According to RPBE//rev-vdW-DF2, CH3C* on W(110) (1.14 nm² cell) has a mean formation energy per adsorbate at 0.9 per nm², against CH4(g) and H2(g) of 1.05 eV, a mean formation energy per adsorbate at 3.5 per nm², against CH4(g) and H2(g) of 1.01 eV, a mean formation energy per adsorbate at 5.3 per nm², against CH4(g) and H2(g) of 1.30 eV, a mean formation energy per adsorbate at 7.0 per nm², against CH4(g) and H2(g) of 1.44 eV, a mean formation energy per adsorbate at 8.8 per nm², against CH4(g) and H2(g) of 1.74 eV and a mean formation energy per adsorbate at 9.7 per nm², against CH4(g) and H2(g) of 1.97 eV. According to DFT-r2SCAN, the W_{i} defect in GeSi3 (space group P-4m2) (an ordered alloy) has a nearest-neighbor W-Si distance (charge state 0) of 2.42 Å. At the B3LYP-D4/C-PCM level, the intermediate in the aqueous cleavage of the Si-Br bond of SiH(SiH3)2-Br (a cluster model of silicon after a halogen's etch) by acid hydrolysis with H3O⁺ (3 further explicit waters, etchant at 1 mol/L, associative path; at this point: adduct) shows a d(Si–Br) for the bond to the leaving group of 2.635 Å, a new-bond length d(Si–O) of 1.968 Å and a ∠(new bond, bond to LG) of 175 °. According to r²SCAN with HSE06 band edges, the C_{Sn} defect in rutile tin dioxide (remark: such peaks were too low in GaN) has a peak photon energy emitted if electron capture by the +1 charge state is radiative of 0.86 eV. At the HSE06 (partly with r²SCAN force constants) + T-matrix and Boltzmann transport level, the Hf_{C} defect in zincblende silicon carbide (charge +2, Hf relaxed off the site, like an interstitial beside a vacancy, no free-carrier scattering, 1e20 defects/cm³) (remark: the same calculation in r2SCAN missed its lab check on dopants that give free carriers; from a small supercell, whose images affect the defect strongly) shows an average defect scattering rate of 2 THz phonons from mass contrast alone of 3.6 ns⁻¹, an average defect scattering rate of 3 THz phonons from mass contrast alone of 44 ns⁻¹, an average defect scattering rate of 4 THz phonons from mass contrast alone of 630 ns⁻¹, an average defect scattering rate of 6 THz phonons from mass contrast alone of 150 ns⁻¹, an average defect scattering rate of 8 THz phonons from mass contrast alone of 68 ns⁻¹ and an average defect scattering rate of 12 THz phonons from mass contrast alone of 78 ns⁻¹. At the ωB97M-V/SMD//B3LYP-D4 level, the cleavage of the Ge-H bond in GeH(GeH3)(OH)-H (Ge cluster model) by aqueous OH⁻ (3 further explicit waters, etchant at 1 mol/L, associative path) (remark: this method missed its lab check; the change with temperature is unreliable; ωB97M-V's barriers for Ge and SiGe are far above those from measured etch rates) shows a maximum Gibbs energy rise from the reactants or any minimum to a later transition state at 80 °C of 116.6 kJ mol⁻¹ and a per-bond log10 TST rate (rate in s⁻¹) for 1 M etchant at T = 80 °C of -4.4. At the DFT-PBEsol level, the band of the antisymmetric C-H stretch of CH3 bonded to N (the lower in wavenumber of 2 such; 4 modes per cell) at the reacting site before the step O-H* + O-Hf(C5H5)(NMe2)2* → (O)2Hf(C5H5)(NMe2)* + HNMe2 (earlier: HfCp(NMe2)3 binds at O-H and loses NMe2 as HNMe2) on amorphous SiO2 with 4.1 OH/nm² (1.5 nm² cell) (remark: such values missed their lab check in r2SCAN+rVV10; one small patch, and a learned potential made the glass) shows an intensity-weighted band center in the harmonic approximation of 2941 1/cm. According to LAK on r²SCAN geometries, an O atom (bonded to 4 In at 2.13 to 2.53 Å) in amorphous indium gallium oxide with an atomic In:Ga ratio of 3:1 (defect-free, quenched sample 1) (remark: such values missed their lab check; a learned potential made the glass) has a nuclear quadrupole coupling constant C_Q of ¹⁷O of 2.35 MHz. At the ωB97M-V//ωB97X-D3(BJ) level, dissociative electron ionisation of an isolated BS molecule (products: B, S⁺, 2 e⁻) (remark: not checked against measurements) shows a thermochemical threshold Eth(0 K) of 16.12 eV. At the DFT-r2SCAN level, Si impurity at the Σ7 (321)[-111] symmetric tilt grain boundary of face-centered cubic Ir (substituting on the most open Ir site, one solute atom per 0.83 nm²) (remark: this method missed its lab check) shows a dopant or impurity segregation energy, bulk Ir substitutional site as zero (negative if trapped) of -0.77 eV. At the LAK on r²SCAN geometries level, an O vacancy (charge +1; the missing O was bonded to 2 Ga and 1 Zn; nearest metals Ga at 1.7 Å, Zn at 2.0 Å, Ga at 2.3 Å, Zn at 3.0 Å and In at 3.1 Å) in amorphous InGaZnO_x (In/Ga/Zn molar ratio 2/1/2) (remark: not checked against measurements; a learned potential made the glass; it may ionize in a larger cell; this form is never the stable one in HSE06) shows an rms width of the whole ESR spectrum from In, Ga and H hyperfine coupling of 92.3 mT, a root-mean-square width of the entire electron spin resonance spectrum arising from indium, gallium and hydrogen hyperfine interactions (neglecting the nucleus that broadens it most) of 25.3 mT and a normalized participation ratio of the spin density (~160-atom cell) of 0.044. According to ωB97M-V//ωB97X-D3(BJ), removal of one neutral NH2 fragment from the free VO(NH2)2⁻ ion to leave VO(NH2)⁻ (remark: not checked against measurements) has a 0 K dissociation energy of 3.70 eV.